Computed values

amorphous In-Zn-O with In:Zn = 1:1, In atom (bonded to 6 O at 2.09 to 2.35 Å), defect-free, quenched sample 1
functional: r²SCAN with semicore states
remark: such values missed their lab check, which had only other elements; a learned potential made the glass
QCC C_Q for In-115: -144 MHz

clean TiN(100), ordered monolayer of the thiol C11H24S (R-SH → RS* + ½ H2, R = undecyl), 4.48 molecules per nm², 2 per cell
functional: rev-vdW-DF2
remark: this kind of calculation missed its lab check
SAM thickness (uncoated surface's top atom to molecules' top atom, H atoms excluded): 12.9 Å

low-density amorphous structure of InGaZnO₄ at 5.53 grams per cubic centimetre, O atom (neighbours Zn at 1.91 Å (which has 4 O), Zn at 2.04 Å (4 O), In at 2.18 Å (6 O), In at 2.25 Å (5 O)), defect-free, quenched sample 1, 1 eV broadening, energy scale calibrated to ZnO's measured peak
functional: r²SCAN with a full core hole
remark: not checked against measurements; a learned potential made the glass
maximum cross-section σ_max of the 1st of 5 O K-edge absorption peaks: 0.83 Mb
O K-edge absorption cross section at the 2nd of 5 peaks: 0.90 Mb
σ_peak (O K-edge XAS, peak 3 of 5): 0.65 Mb
absolute height of the 4th of 5 oxygen K-edge XAS peaks: 0.50 Mb
absolute height of the 5th of 5 oxygen K-edge XAS peaks: 0.37 Mb

fourth transition state in the aqueous cleavage of the Si-N bond of Si(SiH3)(NH2)2-NHSiH3 (a cluster model of silicon-rich nitride) by HF2⁻, 3 further explicit waters, etchant at 1 mol/L, associative path; at this point: H transfer
functional: ωB97M-V/SMD//B3LYP-D4
WBI(Si–N_leaving): 0.37
q_IAO(central Si): 1.51 e
leaving N atom charge (IAO): -0.94 e

TaF₅ adsorbed on the α-quartz SiO₂ (0001) surface (9.7 geminal silanols nm⁻²), coverage 0.70 per nm², intact
functional: HSE06-D3//r²SCAN+rVV10
remark: the same calculation in r2SCAN+rVV10 missed its lab check; counts from the monomer, though the vapour can be largely dimers
ΔE_ads (negative means binding): -1.17 eV

Cu(CH₃CH(CH₃)NC(CH₃)NC(CH₃)CH₃)* → Cu* + CH₃CH(CH₃)NC(CH₃)NC(CH₃)CH₃* on Cu(111)
functional: RPBE//rev-vdW-DF2
remark: this method puts whole depositions too far uphill
reaction energy relative to isolated adsorbed species, without coadsorbate interactions: 1.87 eV

aqueous cleavage of the In-O bond of [In(OH)3-OSi(OH)3]⁻ (a cluster model of a silicate of In) by H2O2 (keeping its O-O bond), 3 further explicit waters, etchant at 1 mol/L, a path on which the metal first binds the new group
functional: ωB97M-V/SMD//B3LYP-D4
remark: this method missed its lab check; includes the metal's uptake of water; the metal may hold too few waters; forms with a further bridge, which can be much lower, were left out
electronic energy of the post-reaction complex with respect to the separated reactants: -62.7 kJ/mol

Ir(CO)₃⁺ formation from gas-phase IrH(CO)₃ (e⁻ + IrH(CO)₃ → Ir(CO)₃⁺ + H + 2e⁻)
functional: r²SCAN-D4//ωB97X-D3(BJ)
remark: not checked against measurements
thermochemical threshold at 0 K: 11.20 eV

gas-phase reaction Rh(acac)(cod) + NH3 → Rh(NH2)(cod) + Hacac, acac: acetylacetonato, cod: 1,5-cyclooctadiene
functional: ωB97M-V//PBE0-D3(BJ)
remark: not checked against measurements
enthalpy of reaction at 298 K: 182.3 kJ/mol
G(products) − G(reactants) at 298 K and 1 bar: 164 kJ/mol
G(products) − G(reactants) at 500 K and 1 bar: 150 kJ/mol
G(products) − G(reactants) at 700 K and 1 bar: 135 kJ/mol

Si₂W (I4/mmm, no. 139), interstitial hydrogen atom (Hᵢ)
functional: GGA-PBEsol
remark: not checked against measurements
defect formation energy relative to the lowest-energy H site at the W-rich limit where a native defect becomes spontaneous: 1.27 eV
defect formation energy relative to the lowest-energy H site at the Si-rich limit where a native defect becomes spontaneous: 0.62 eV
defect formation energy relative to the lowest-energy H site, with chemical potentials halfway between their extremes: 0.00 eV

rutile O₂Sn, substitutional arsenic impurity at the tin site (As(Sn)), charge +1, no free-carrier scattering, 1e20 defects/cm³, averaged over directions
functional: HSE06 (partly with r²SCAN force constants) + T-matrix and Boltzmann transport
remark: the same calculation in r2SCAN missed its lab check on dopants that give free carriers; the defect's scattering is probably a little low
lattice thermal conductivity κL at 300 K including only the force-constant perturbation of the defect: 42.1 W/(m K)

monoclinic (P21/c) HfO2 with Ga on 9.38% of the cation sites and P on 9.38% of the cation sites, stress-free, one quasi-random Hf26Ga3P3O64 cell
functional: DFT-LDA
remark: not checked against measurements
⟨ε∞⟩: 4.71